Simulation summary

TlCeTe2 [R-3m]
functional: r2SCAN+rVV10
sizes of spin moments (with spin-orbit coupling, Ce): 1.04 μB

WCrP2 [Imm2]
functional: r²SCAN
sizes of spin moments (with spin-orbit coupling, Cr): 2.10 μB

rubidium scandium plutonium sulfide (Rb3ScPu2S6) [C2/m, monoclinic]
functional: r2SCAN+rVV10
sizes of spin moments (with spin-orbit coupling, Pu): 4.54 μB

FrAgPuSe3 [Cmcm]
functional: r2SCAN+rVV10
sizes of spin moments (with spin-orbit coupling, Pu): 4.07 μB

LiAg2NpSe4 [P2/m]
functional: r²SCAN
sizes of spin moments (with spin-orbit coupling, Np): 2.74 μB
sizes of spin moments (with spin-orbit coupling, Se): 0.14 μB
net spin moment (with spin-orbit coupling): 2.16 μB per formula unit

plutonium tin oxide (PuSnO) [P4/nmm, tetragonal]
functional: r²SCAN
sizes of spin moments (with spin-orbit coupling, Pu): 4.09 μB
net spin moment (with spin-orbit coupling): 4.70 μB per formula unit

Fe-Ni-Ir compound Fe3Ni2Ir4 [C2/m, monoclinic]
functional: r²SCAN
sizes of spin moments (with spin-orbit coupling, Fe): 3.02 μB
sizes of spin moments (with spin-orbit coupling, Ni): 0.79 μB

rubidium silver plutonium selenide (Rb3AgPu2Se6) [C2/m, monoclinic]
functional: r2SCAN+rVV10
sizes of spin moments (with spin-orbit coupling, Pu): 3.98 μB